We ran HSE06 on O-deficient site (V_O) with added S close to the a-Al$_{2}$O$_{3}$/a-InGaZnO$_{4}$ interface (0.4 Å into the amorphous Al2O3 from interface 2) (remark: one site in one model; shallow levels aren't counted; includes a wider rearrangement of the stack; its depth differs with its charge) and found that its stable charge state at the a-InGaZnO$_{4}$ VBM is 4 e and its thermodynamically stable charge state for E$_{F}$ at the a-InGaZnO$_{4}$ CBM is 0.00 e.